First-principles data

## triclinic C₁₂H₁₁N₃O₃ (P1̄)
r2SCAN+rVV10 results
me* (DOS): 5.6 mₑ
CB effective density of states at 300 K: 3.3e+20 per cm³
CB1–CB2 separation: 0.03 eV
hole mass: 10 mₑ
effective hole mass for density of states calculations: 10 mₑ
VB effective density of states at 300 K: 8.5e+20 per cm³

## triclinic KZn(HSO₄)(SO₄)·2H₂O (P1)
DFT (r2SCAN) results
mean atoms-in-molecules (AIM) charge on K: 0.91 e
mean atoms-in-molecules (AIM) charge on Zn: 1.48 e
mean atoms-in-molecules (AIM) charge on H: 0.65 e
mean atoms-in-molecules (AIM) charge on S: 4.07 e
mean atoms-in-molecules (AIM) charge on O: -1.38 e

## monoclinic MgSi (P2₁/m)
DFT (r2SCAN) results
formation energy: -0.03 eV per atom

## monoclinic AgFeGe₂O₆ (C2/c)
hybrid DFT (HSE06) results
calculated band-gap energy: 3.49 eV